| crystal | space group | functional | result |
|---|---|---|---|
| HfPtSSe3 | Pm | MACE-MPA-0+D3(BJ) (machine-learned potential) | heat of formation -0.84 eV/atom |
| NaAlSi | P4/nmm | DFT-LDA | D(E) averaged from about 0.4 eV below to about 0.4 eV above E_F 0.157 states/eV per atom |